Simulation summary

According to PBEsol on HSE06 geometries, a C dopant on an O site in zinc monoxide (charge 0, spin 1, about C1 symmetry, nucleus: Zn with 3 O at 1.95 to 1.99 Å and 1 C at 2.04 Å, 2.04 Å from the atom with the most spin) (remark: the isotropic part lacks core polarization) has an isotropic hyperfine coupling constant of ⁶⁷Zn of 30.1 MHz and an axial component (A∥ − A_iso)/2 of the ⁶⁷Zn hyperfine tensor of 6.25 MHz.